Calculated properties

YbBi<sub>2</sub>O<sub>4</sub>Br [P4/mmm, no. 123], neutral vacancy on the oxygen sublattice (VO), calculated in a cell of 32 atoms
functional: mTASK
density of states within about 0.4 eV of the Fermi level: 0.316 states/eV per atom

ordered Sn<sub>0.5</sub>Si<sub>0.5</sub>STe [P2<sub>1</sub>, no. 4]
functional: HSE06+D3(BJ)
median energy of the optical transitions: 5.572 eV

Pd<sub>3</sub>Ni<sub>7</sub> [C2/m, no. 12], (100) slab, 6.4 Å thin film
functional: PBEsol+DMFT
largest lasting moment of a d shell in the paramagnet: 0.804 μB
largest instantaneous moment of a d shell: 1.042 μB
mass enhancement of the quasiparticles: 3.888

ordered In<sub>0.875</sub>Ga<sub>0.125</sub>P<sub>0.5</sub>As<sub>0.5</sub> [Pmm2, no. 25], neutral phosphorus antisite on the arsenic site (PAs) (next to 4 In), 32-atom simulation cell, with respect to the elemental phases
functional: rMS-RPBEl
remark: doubtful: it includes the strain energy of another functional's geometry
defect formation energy: -0.02 eV